Computed values

## KS2Sc (#166)
PET-MAD-S 1.6+D3(BJ) (machine-learned potential) results
formation enthalpy: -2.16 eV/atom

## CuHfMo (#129)
PET-OMat-S (machine-learned potential) results
formation enthalpy: -0.17 eV/atom